orthorhombic Zr3N4 was studied in r2SCAN, where its bulk modulus equals 206 GPa. In experiments on Zr3N4 (cubic (c-Zr3N4), I-43d), the bulk modulus is 219 GPa.
monoclinic MnTh4O4Se5 (C2/m) was studied in r2SCAN, where its bulk modulus equals 54 GPa.
Within PBEsol, orthorhombic Ta2Ni3Rh3 (Pmmm) is found to have a bulk modulus of 266 GPa.
Mg3Ga2Se6 (R3) was studied in r2SCAN+rVV10, where its bulk modulus equals 37 GPa.
orthorhombic Ho2Ir3Ga9 (Cmcm) was studied in r2SCAN, where its bulk modulus equals 143 GPa.
Within r2SCAN, LiNi4Ge2 (P42/mnm) is found to have a bulk modulus of 141 GPa.
Cr7IrN16 (Amm2) was studied in r2SCAN, where its bulk modulus equals 174 GPa.
La2RhSi3 (P6/mmm) was studied in r2SCAN, where its bulk modulus equals 100 GPa.
orthorhombic Zr15TaO32 (I222) was studied in r2SCAN, where its bulk modulus equals 183 GPa.
monoclinic RuGe2 (C2/m) was studied in r2SCAN, where its bulk modulus equals 158 GPa.
Ca3GeSi2O9 (P-1) was studied in r2SCAN, where its bulk modulus equals 96 GPa.
rhombohedral Pt7Ag4 (R-3m) was studied in r2SCAN, where its bulk modulus equals 201 GPa.
Within r2SCAN+rVV10, monoclinic Nb25S48 (Cm) is found to have a bulk modulus of 58 GPa.
orthorhombic TiGaSi (Cmcm) was studied in LDA, where its bulk modulus equals 137 GPa.
tetragonal ordered Ga0.25Al0.75Sb (I-42m) was studied in r2SCAN+rVV10, where its bulk modulus equals 57 GPa.
Fe2ScSe4 (P-1) was studied in r2SCAN, where its bulk modulus equals 53 GPa.
GeNbSe (P4/nmm) was studied in r2SCAN, where its bulk modulus equals 48 GPa.
monoclinic NiPdGe2 (P21/m) was studied in r2SCAN, where its bulk modulus equals 144 GPa.
ErFe3Ge2 (P6/mmm) was studied in r2SCAN, where its bulk modulus equals 126 GPa.
Within r2SCAN, ZrTe4 (P4/mcc) is found to have a bulk modulus of 29 GPa.
triclinic Pb8Ge7VF48 (P-1) was studied in r2SCAN, where its bulk modulus equals 19 GPa.
Within r2SCAN, RbLaW2O8 (C2/m) is found to have a bulk modulus of 93 GPa.
monoclinic CsMgTl11 (C2/m) was studied in r2SCAN+rVV10, where its bulk modulus equals 31 GPa.
Within r2SCAN, Ti5VC5 (C2/m) is found to have a bulk modulus of 236 GPa.
Within r2SCAN, SrAs2O6 (P-31m) is found to have a bulk modulus of 126 GPa.
tetragonal CaAg2Zn9 (I41/amd) was studied in r2SCAN, where its bulk modulus equals 85 GPa.
Within r2SCAN, monoclinic Ca11Al14O32 (C2) is found to have a bulk modulus of 98 GPa.
Within r2SCAN, rocksalt ScSe is found to have a bulk modulus of 89 GPa.
diamond cubic Si (Fd-3m) was studied in r2SCAN, where its bulk modulus equals 97 GPa. When it is measured, the bulk modulus is 97.7 GPa (diamond, 0 K).
Within r2SCAN, Heusler ScPt2Al is found to have a bulk modulus of 169 GPa.
LaAg2Ga3 (P6/mmm) was studied in r2SCAN, where its bulk modulus equals 85 GPa.
Within PBEsol, SrCuBi (P63/mmc) is found to have a bulk modulus of 47 GPa.